First-principles data

HSE06 with spin–orbit coupling gives MgSe/In₀.₁₂₅Al₀.₈₇₅As₀.₈₁₂₅Sb₀.₁₈₇₅ on InP(110) (remark: this method failed a lab check: barrier for electrons) a conduction-band offset (In₀.₁₂₅Al₀.₈₇₅As₀.₈₁₂₅Sb₀.₁₈₇₅ minus MgSe) of 0.028 eV.